Computed values

Task: estimate the r2SCAN+rVV10 result for K₃PrY₂Te₆ [#12].
Answer: formation energy from the elements -1.67 eV/atom

Q: What does r2SCAN give for Ti₅Mn₄Co [#123]?
A: The formation energy from the elements is -0.18 eV/atom.

Task: estimate the r2SCAN+rVV10 result for Rb₃TaTe₄ [#217].
Answer: formation energy from the elements -0.94 eV/atom

Task: estimate the r2SCAN+rVV10 result for TlCeH2Br8 [P-1].
Answer: formation energy from the elements -0.94 eV/atom

Task: estimate the r2SCAN result for Cu₂InIrO₆ [#15].
Answer: formation energy from the elements -0.95 eV/atom

Q: What does r2SCAN give for HfNi₉Sn₂ [#123]?
A: The formation energy from the elements is -0.25 eV/atom.

Task: estimate the r2SCAN result for Pd4Pt3 [C2/m].
Answer: formation energy from the elements 0.04 eV/atom

Task: estimate the r2SCAN+rVV10 result for K₂BeGeSe₄ [#82].
Answer: formation energy from the elements -0.97 eV/atom

Q: What does r2SCAN give for La3Ni9Si2 [Immm]?
A: The formation energy from the elements is -0.39 eV/atom.

Task: estimate the r2SCAN result for Pt₇Sb [#225].
Answer: formation energy from the elements -0.10 eV/atom

Q: What does r2SCAN+rVV10 give for RbSrTaSe₄ [#11]?
A: The formation energy from the elements is -1.49 eV/atom.

Q: What does r2SCAN+U give for Ag₂MnAuCl₈ [#2]?
A: The formation energy from the elements is -0.77 eV/atom.

Task: estimate the r2SCAN result for Y₂CuSn₆ [#65].
Answer: formation energy from the elements -0.42 eV/atom

Q: What does r2SCAN give for Ca2YRh4Sb3 [P-4m2]?
A: The formation energy from the elements is -0.84 eV/atom.

Q: What does r2SCAN give for PdCu₅Zn₂ [#55]?
A: The formation energy from the elements is -0.16 eV/atom.

Task: estimate the r2SCAN result for Mg₃ZrCu₈ [#156].
Answer: formation energy from the elements -0.14 eV/atom